Calculated properties

When CoPb [C2/m, no. 12] (lattice parameters set to CoSn values) is calculated with AM05, the DOS within ~0.2 eV of EF is 0.777 states/eV per atom. We ran DFT-r2SCAN on Pd3Sn4 [C2/m] and found that its DOS within ~0.2 eV of EF is 0.336 states/eV per atom. We ran DFT (LDA) on V2Ru [I4/mmm, no. 139] and found that its DOS within ~0.2 eV of EF is 0.733 states/eV per atom, its avg. Fermi velocity vF is 4.382 10⁵ m/s, its GH is 118.3 GPa, its polycrystalline Young's modulus (Hill) is 310.4 GPa, its single-crystal elastic constant C11 is 465.2 GPa and its single-crystal elastic constant C12 is 193.6 GPa. We ran DFT (LDA) on 1T-zirconium ditelluride (+1.6% axial strain along [1-100] at fixed cross-section) and found that its DOS within ~0.2 eV of EF is 0.323 states/eV per atom and its avg. Fermi velocity vF is 4.116 10⁵ m/s.